crystal & symmetry & system & functional & result \\
\hline
Li2MgHf2N4 & R-3m & - & DFT-r2SCAN & density 7.96 g/cm³; cohesive energy 5.60 eV/atom \\
Cu3PSe2S2 & C2 & interstitial H & the study of a defect (r²SCAN, against HSE06's band edges) & defect's formation energy in mid-gap, under the growth that favours it 1.74 eV \\
LuHfTaN$_4$ & No. 14 & - & DFT-r2SCAN & shear modulus 139 GPa; Young's modulus 346 GPa \\
smithsonite (ZnCO$_3$) & - & - & DFT-r2SCAN & hole self-trapping energy 0.37 eV; depth of the self-trapped hole's level 1.20 eV \\
Hf$_7$TeO$_{16}$ & No. 1 & - & DFT-HSE06 & calculated band gap with spin-orbit coupling 4.15 eV \\
Ba$_4$P$_2$S & No. 122 & - & r²SCAN+rVV10 & density 4.71 g/cm³; energy above competing phases -34 meV/atom; cohesive energy 4.36 eV/atom \\
La$_2$AcWO$_6$Cl$_3$ & No. 11 & - & r²SCAN+rVV10 & energy of formation -3.3 eV per atom \\
Ba3MgAs2F2 & P-1 & - & DFT-r2SCAN & density 4.87 g/cm³; energy above competing phases 65 meV/atom; cohesive energy 4.21 eV/atom \\
VO$_2$F & No. 85 & - & r²SCAN+rVV10 & density 2.71 g/cm³; cohesive energy 5.52 eV/atom \\
ScCo$_2$B$_2$ (001) surface & No. 139 & - & RPBE & adsorption energy of H by RPBE -0.54 eV; adsorption energy of C by RPBE 2.17 eV; adsorption energy of H less that of C by RPBE -2.71 eV \\
Ti$_4$S$_9$ & No. 166 & - & r²SCAN+rVV10 & density 3.19 g/cm³; energy above competing phases 148 meV/atom; cohesive energy 4.90 eV/atom; states at Fermi level 0.38 per eV per atom \\
AgSO$_4$ (110) surface & No. 15 & on: anion & DFT-r2SCAN & adsorption energy of H on an anion -1.79 eV \\